Computed values

## moissanite-6H (SiC), initial structure: P63mc, variant 2
DFT-PBEsol results
energy relative to the R3m phase: -0.26 meV atom⁻¹